Pt2AgCu4Al3 [Cm], (010) surface, 4.2 Å film by MACE-MPA-0 (machine-learned potential) => surface energy σ 1.09 J m⁻²
L11 PtCu(10-10) surface [R-3m], 5.5 Å thick film by r2SCAN (remark: doubtful: it includes the strain energy of another functional's geometry) => surface energy σ 2.00 J m⁻²
rhombohedral bismuth(11-20) surface, 9.2 Å thick film by PBE => surface energy σ 0.30 J m⁻²; vs experimental value: Bi (phase not stated): mean surface energy = 0.55 J/m² (523 K)
PtCo$_2$Si$_6$(001) surface [Immm], 17.1 Å thick film by PBEsol => surface energy σ 1.99 J m⁻²
Li$_2$CaSi(110) surface [P4/mmm], 7.5 Å thick film by PBE => surface energy σ 0.35 J m⁻²
InScO$_3$(001) surface [C2/m], 13.1 Å thick film by PBE => surface energy σ 0.79 J m⁻²
hcp Y [P63/mmc], (10-11) surface, 10.9 Å film by r2SCAN (remark: doubtful: it includes the strain energy of another functional's geometry) => surface energy σ 1.07 J m⁻²
ScZr$_3$Si$_4$(100) surface [Imm2], 9.5 Å thick film by PET-MAD-S 1.6 (machine-learned potential) => surface energy σ 2.29 J m⁻²
baddeleyite-type titania(100) surface, 4.7 Å thick film by rev-vdW-DF2 (remark: doubtful: it includes the strain energy of another functional's geometry) => surface energy σ 1.25 J m⁻²; vs experimental value: TiO2 (rutile, P42/mnm): mean surface energy = 2.2 J/m² (surface enthalpy)
titanium monophosphide(11-20) surface [P6$_3$/mmc], 3.5 Å thick film by PBEsol => surface energy σ 1.50 J m⁻²
TiTaSi$_4$(110) surface [F222], 8.3 Å thick film by AM05 (remark: doubtful: it includes the strain energy of another functional's geometry) => surface energy σ 2.83 J m⁻²
BaLaGaO$_4$(100) surface [I4mm], 9.9 Å thick film by PBE => surface energy σ 0.81 J m⁻²
fluorite-type CoSi2 [Fm-3m], (111) surface, 9.2 Å film by PBE (remark: doubtful: it includes the strain energy of another functional's geometry) => surface energy σ 1.50 J m⁻²
ordered TiSe$_{0.5}$S$_{0.5}$(11-20) surface [P-6m2], 11.5 Å thick film by PW91 (remark: doubtful: it includes the strain energy of another functional's geometry) => surface energy σ 1.02 J m⁻²
ordered Hf$_{0.5}$Zr$_{0.5}$Si(010) surface [Pmc2$_1$], 15.7 Å thick film by PBEsol => surface energy σ 2.54 J m⁻²
ordered Ga$_{0.5}$Al$_{0.5}$N(100) surface [Pmn2$_1$], 6.3 Å thick film by MACE-MPA-0 (machine-learned potential) => surface energy σ 1.80 J m⁻²
MgCdTe2 [I-42d], (110) surface, 11.4 Å film by LDA (remark: doubtful: it includes the strain energy of another functional's geometry) => surface energy σ 0.44 J m⁻²
Ti$_2$HfCN$_2$(110) surface [I4/mmm], 4.4 Å thick film by PBE (remark: doubtful: it includes the strain energy of another functional's geometry) => surface energy σ 1.45 J m⁻²
Li4MgHg2Ge [R3m], (11-20) surface, 6.8 Å film by PBEsol => surface energy σ 0.74 J m⁻²
molybdenum(110) surface [Im-3m], 6.6 Å thick film by PBEsol => surface energy σ 3.26 J m⁻²; vs experimental value: Mo (Im-3m): mean surface energy = 1.96 J/m² (solid at melting point)
B2 AlPd(110) surface [Pm-3m], 6.5 Å thick film by PW91 (remark: doubtful: it includes the strain energy of another functional's geometry) => surface energy σ 1.11 J m⁻²
Zr$_3$MoC$_4$(010) surface [C2/m], 6.5 Å thick film by PET-OMAD-S (machine-learned potential) => surface energy σ 3.01 J m⁻²
Ti3AlN4 [P3m1], (11-20) surface, 8.0 Å film by r2SCAN (remark: doubtful: the cell isn't fully relaxed) => surface energy σ 1.64 J m⁻²
Hf$_4$CN(010) surface [Cmmm], 11.3 Å thick film by PBEsol => surface energy σ 2.36 J m⁻²